Calculated properties

When H2 adsorbed on a full inhibitor layer of ethanol (bound by EtOH → C2H5O* + ½ H2; 5.9 per nm²) on bare Mo(110) (1.54 nm² cell) is calculated with transition-state theory on optB88-vdW//r2SCAN+rVV10 (remark: r2SCAN+rVV10 missed its lab check on layers' densities and losses; the reference surface relaxed to a lower form), the log10 of the molecular desorption rate constant in s⁻¹ at 150 °C is 11.8, the log10 of the molecular desorption rate constant in s⁻¹ at 250 °C is 11.8, the log10 of the molecular desorption rate constant in s⁻¹ at 350 °C is 11.8 and the log10 of the molecular desorption rate constant in s⁻¹ at 450 °C is 11.7. When NH<sub>2</sub> adsorbed on single-layer WS<sub>2</sub> without a substrate (adsorbed as the whole molecule, 0.72 per square nanometre) is calculated with r2SCAN+rVV10, the Bader charge on the adsorbate (net, positive for electron loss) is -0.02 e, the E<sub>vac</sub>(after adsorption) − E<sub>vac</sub>(before adsorption) is -0.15 eV and the modulus of the adsorbate's Hirshfeld-projected spin magnetic moment is 0.92 Bohr magnetons. When a 4-atom Cu cluster on bare hexagonal La2O3(0001) (lowest-lying isomer found, unreacted with the support) is calculated with GGA-PBEsol (remark: the same calculation in r2SCAN+rVV10 missed its lab check), the energy released per atom when isolated adatoms aggregate into the cluster (positive if exothermic) is 1.34 eV, the E<sub>detach</sub> (one atom to an isolated adatom) is 2.03 eV, the formation energy per metal atom (reference: bulk metal) is 1.49 eV, the average energy per atom needed to remove all atoms of the cluster from the surface to vacuum as free atoms is 2.59 eV and the energy cost of dividing into two surface-bound clusters with 2 and 2 atoms is 1.45 eV. When interstitial O in β-Si<sub>3</sub>N<sub>4</sub> (total spin moment of 1 μB in the +1 charge state and 0 μB in the 0 charge state, with a metastable structure in the 0 charge state) is calculated with DD-r2SCAN (remark: such values missed their lab check), the Franck–Condon energy E<sub>FC</sub> in final charge state +1, from the ground-state geometry of initial charge state 0 is 1.03 eV, the S (q = +1, from the q = 0 geometry) is 14, the effective phonon energy at charge +1, +1/0 configuration coordinate is 64 meV, the Franck–Condon energy E<sub>FC</sub> in final charge state 0, from the ground-state geometry of initial charge state +1 is 1.19 eV, the S (q = 0, from the q = +1 geometry) is 16 and the effective phonon energy at charge 0, +1/0 configuration coordinate is 70 meV. When Rh-on-Rh(111) thermal ALD (Rh(C5H4Et)(cod) → O<sub>3</sub>) (doses: 10 Pa for 2 s then 100 Pa for 10 s, with 5 s purges, cod: 1,5-cyclooctadiene) is calculated with a mean-field microkinetic model on r2SCAN+rVV10//rev-vdW-DF2 (worse than guessing on published processes) (remark: this model missed its lab check; the model has no sink for the precursor's carbon, so any that stays limits growth; the slab's lower magnetic state isn't used; no growth of Rh, with solid RhO2 favoured; that may be false, as this functional puts deposition too far uphill), the net Rh loading per cycle at T = 100 °C is 0.00 atoms/nm² and the net Rh loading per cycle at T = 200 °C is 0.00 atoms/nm². We ran r2SCAN+rVV10 on MoF<sub>6</sub>(ads) on surface-fluorinated α-phase Al<sub>2</sub>O<sub>3</sub>(0001) with 15.3 bridging F per 100 Å² (adsorbed as the whole molecule, 0.73 per square nanometre) and found that its Bader charge on the adsorbate (net, positive for electron loss) is 0.00 e and its E<sub>vac</sub>(after adsorption) − E<sub>vac</sub>(before adsorption) is -0.01 eV. When the (430) facet of AlRu (Pm-3m, No. 221) (vicinal of (110), no reconstruction, 2nd-lowest-energy step termination at mid-range μ in PBEsol, lowest CN = 8 (Ru), Al step excess of −0.5 atoms per period over bulk and terrace contributions) is calculated with RPBE on rescaled PBEsol geometries (remark: not checked against measurements), the surface formation energy (chemical potentials midway between the pure elements' limits) is 2.44 J m⁻². When bis(ethylbenzene)molybdenum adsorbed on a full inhibitor layer of trimethoxy(propyl)silane (bound by Si(nPr)(OMe)3 + H* → SiC5H13O2* + CH4O; 2.8 per nm²), less one molecule per cell, on amorphous SiO2 with 4.1 OH per nm² (1.45 nm² cell, gas at 10 Pa) is calculated with transition-state theory on optB88-vdW//r2SCAN+rVV10 (remark: not checked against measurements; one patch of a glass that a learned potential made; the slab has a lower form; with estimated vibrations), the log10 of the equilibrium fractional coverage by the intact molecule at 250 °C, ignoring reactions is -3.7.